Simulation summary

With HSE, we obtain for sodium lithium beryllium oxide (NaLiBe3O4) (I4/m) a theoretical energy gap of 7.46 eV.

Calculations on silver mercury iodide (AgHgI2) (P-1) with HSE06+D3 yield a theoretical energy gap of 2.40 eV.

Calculations on NaSr5GeSe5 (Amm2) with HSE yield a theoretical energy gap of 2.07 eV.

Calculations on chromium niobium oxide (CrNb5O6) (P4/mmm) with r²SCAN yield a theoretical energy gap of 0.00 eV.

With r²SCAN, we obtain for TiNbCuZnGa4 (P4/mmm) a theoretical energy gap of 0.00 eV.

With r²SCAN, we obtain for MnFe3NiAl3 (R-3m) a theoretical energy gap of 0.00 eV.

With HSE, we obtain for magnesium hafnium oxide (Mg4HfO6) (C2) a theoretical energy gap of 6.66 eV.

Calculations on nickel hafnium sulfide (NiHf3S6) (P21/m) with HSE06 with spin-orbit coupling yield a theoretical energy gap of 1.15 eV.